When a neutral Se vacancy defect (site 1 of 3) in Cs2GeSe3 in C2/m, monoclinic (36 atoms/cell) is calculated with HSE06, the mean outward relaxation of the nearest neighbours around the defect is -0.215 Å and the maximum displacement of a host atom from its unrelaxed position is 0.484 Å.